{"compound": "adsorbed H2O → adsorbed OH + adsorbed H on Ru(0001) bearing 3.1 Me-amd ligands per nm²", "system": "1.59 nm² cell, Me-amd: N,N'-dimethylacetamidinate", "method": "harmonic transition-state theory on RPBE//rev-vdW-DF2", "remark": "any barrier to entering the layer is left out", "log10 of the reactive sticking coefficient at 300 °C, neglecting site blocking by the layer": -7.6}
{"compound": "reaction Ir(EtCp)(cod)* → Ir(cyclo[CCH2CH2CHCHCH2CH2CH])(EtCp)* + H* on Ir(211) precovered with 7.7 CO per nm²", "system": "1.82 nm² cell, cod: 1,5-cyclooctadiene", "method": "harmonic transition-state theory on optB88-vdW//rev-vdW-DF2", "remark": "the same calculation in rev-vdW-DF2 missed its lab check on clean surfaces' barriers; the barrier may be too high, as the path starts above the reactants' lowest state; any barrier to entering the layer is left out; may be too fast, as any rise to the separated fragments isn't counted", "log10 of the reactive sticking coefficient at 300 °C, neglecting site blocking by the layer": -3.5}
{"compound": "AlCl3* → AlCl2* + Cl* on Ni-precovered Al/Ni-terminated NiAl(110) (22.4 Ni/nm²)", "system": "periodic surface cell of 0.94 square nanometres", "method": "harmonic transition-state theory on optB88-vdW//rev-vdW-DF2", "remark": "the same calculation in rev-vdW-DF2 missed its lab check on clean surfaces' barriers; may be too fast, as any rise to the separated fragments isn't counted", "log10 of the reactive sticking probability at 300 °C": 0.0}
{"compound": "reaction Mo(CH2CHCH2)Cp(CO)2* → Mo(CH2CHCH2)(CO)2* + (Cp)* on Mo(110) precovered with 11.4 O per nm²", "system": "periodic surface cell of 1.75 square nanometres", "method": "harmonic transition-state theory on rev-vdW-DF2", "remark": "this method missed its lab check on clean surfaces' barriers; the layer has a lower arrangement that the search missed; the layer rearranges into a higher form than its reference, and a lower one may exist; a lower path may have been missed; only an estimate, as no saddle converged; may be too fast, as any rise to the separated fragments isn't counted; DFT didn't follow the whole path", "log10 of the reactive sticking coefficient at 300 °C, neglecting site blocking by the layer": -19.4}
{"compound": "the reaction Ta(CH3)3Cl2* → Ta(CH3)3Cl* + Cl* on Si-terminated TaSi2(10-12) precovered with 7.9 Cl per nm²", "system": "1.53 nm² cell", "method": "harmonic transition-state theory on rev-vdW-DF2", "remark": "this method missed its lab check on clean surfaces' barriers; the layer has a lower arrangement that the search missed; the surface itself rearranges; counts from the reactant's rearranged layer; the top may be too high, as its layer is in a higher form than the reactant's; may include a further rebuilding of the surface; no saddle was found on the path; may be too fast, as any rise to the separated fragments isn't counted", "log10 of the reactive sticking coefficient at 300 °C, neglecting site blocking by the layer": -9.6}
{"compound": "the reaction Rh(acac)(cod)* → Rh(cyclo[CH2CH2CHCHCH2CHCHCH])(acac)* + H* on Rh(211) precovered with 11.2 B per nm²", "system": "1.78 nm² cell, acac: acetylacetonate, cod: 1,5-cyclooctadiene", "method": "harmonic transition-state theory on RPBE//rev-vdW-DF2", "remark": "the barrier may be far too high, as the path may not begin at the reactant's lowest pose; may be too fast, as any rise to the separated fragments isn't counted", "log10 of the reactive sticking probability at 300 °C": -20.3}